First-principles data

Compound  Method  Depth of the first electron [eV]  Optical depth of the first electron [eV]  Correlation energy U [eV]
neighboring Sn–vacancy pair in HfO2 (4-fold vacancy site, Δμ(O) = −1 eV)  Ours   (r²SCAN, Freysoldt)  2.25  3.83  -0.518